| Compound | Symmetry | Theory | Atomic volume [Å³ per atom] |
|---|---|---|---|
| CoLaSb<sub>2</sub> | P4/nmm | GGA-PBEsol | 23.4 |